Calculated properties

Nb₂TaN (C2/m, #12) by hybrid DFT (HSE06) => formation energy per atom -0.73 eV atom⁻¹
InIr₂Sc (Fm3̄m, #225) by DFT (r2SCAN) => formation energy per atom -0.75 eV atom⁻¹
CuAgHgSnS4 (I-4) by GAM => formation energy per atom -0.19 eV atom⁻¹
Sc2S2Te (R3m) by r²SCAN+SOC (remark: doubtful: it includes the strain energy of another functional's geometry) => formation energy per atom -1.87 eV atom⁻¹
BeMgSnSiP4 (I-4) by PET-MAD-S 1.6 (machine-learned potential) => formation energy per atom -0.35 eV atom⁻¹
In₄PAsN₂ (P4̄2m, #111) by SG4 => formation energy per atom 0.13 eV atom⁻¹
HgZnMg₂S₄ (P4̄2m, #111) by PET-OMat-S (machine-learned potential) => formation energy per atom -0.93 eV atom⁻¹
W₃Ta₂Mo (Amm2, #38) by PET-MAD-S 1.6 (machine-learned potential) => formation energy per atom -0.10 eV atom⁻¹
Zn₂Cu₂ZrSr (P3̄m1, #164) by GAM => formation energy per atom 0.04 eV atom⁻¹
AuRh₃ (Pm3̄m, #221) by DFT (r2SCAN) => formation energy per atom 0.18 eV atom⁻¹
RuAgBi2O6 (R3) by hybrid DFT (HSE06) (remark: doubtful) => formation energy per atom -0.85 eV atom⁻¹
SnInAuZr (Pmmm, #47) by hybrid DFT (HSE06) (remark: doubtful: it includes the strain energy of another functional's geometry) => formation energy per atom -0.41 eV atom⁻¹
Pt₃SO₅ (R3, #146) by RPA@r²SCAN => formation energy per atom -0.44 eV atom⁻¹
AgAl2Se3I (Cm) by DFT (LDA) (remark: doubtful: it includes the strain energy of another functional's geometry) => formation energy per atom -0.69 eV atom⁻¹
NiPt₂Hf (P4/mmm, #123) by MACE-MPA-0 (machine-learned potential) => formation energy per atom -0.94 eV atom⁻¹
ZnCd₃S₃Te (R3m, #160) by vdW-DF => formation energy per atom -0.76 eV atom⁻¹